Computed values

Crystal & Space group & Case & Functional & Computed VBM–CBM gap [eV] \\
\hline
Mn$_{3}$O$_{2}$Se & C2/c & - & HSE06 & 1.8 \\
V$_{2}$MgSe$_{4}$ & P-3m1 & - & r2SCAN+rVV10 & 0.4 \\
Li$_{2}$Mo$_{4}$O$_{5}$HN$_{3}$ & C2/m & - & r2SCANh & 1.0 \\
FeSrAsO & P2$_{1}$/m & - & r²SCAN & 0.1 \\
BiCa$_{2}$SrN$_{3}$ & C2/m & - & r²SCAN & 0.0 \\
K3TiMnFeAs4 & Aem2 & - & HSE06 & 0.0 \\
Ni$_{2}$N$_{3}$O$_{3}$F$_{7}$ & P1 & - & r2SCAN+rVV10 & 0.7 \\
CdNa$_{2}$OF$_{2}$ & I4/mmm & - & GW (G0W0@HSE06) & 2.8 \\
MgOs2O6 & P42/mnm & - & HSE06 & 1.5 \\
GaCoGe & R-3m & - & r²SCAN & 0.0 \\
Co$_{2}$La$_{3}$C$_{3}$ & P1 & - & r²SCAN & 0.0 \\
tricalcium diborate (Ca$_{3}$(BO$_{3}$)$_{2}$) & R-3c & - & HSE06 & 6.8 \\
monoclinic PbRb$_{2}$Sn & C2/c, No. 15 & start: r²SCAN & GW (G0W0@r2SCAN) & 1.3 \\
Zn$_{3}$CdPd$_{2}$Rh$_{2}$ & P4/mmm & - & r²SCAN & 0.0 \\
Pd5Te4 & P2/c & - & r2SCAN+rVV10 & 0.0 \\
Nb$_{3}$YC$_{3}$ & P4$_{2}$/mnm & - & r²SCAN & 0.0 \\